DFT results

Q: What does r2SCAN give for a dilute Ru solute in ε-Ag3Sn [Pmmn]?
A: The heat of solution of Ru is 0.86 eV, the heat of solution of Ru at saturation is 1.42 eV, the change of volume by one atom of Ru is -5.2 Å³ and the binding energy of Ru with a vacancy is 0.21 eV.